Simulation summary

Task: estimate the DFT (r2SCAN) result for FeCo2Ni3Pt3 in C2.
Answer: ferromagnetic stabilization energy relative to the lowest competing magnetic order 59 meV per magnetic atom

Task: estimate the DFT (r2SCAN) result for rhombohedral Be₃Si₃O₆N₂ in R3.
Answer: magnetization M 0.00 μB per atom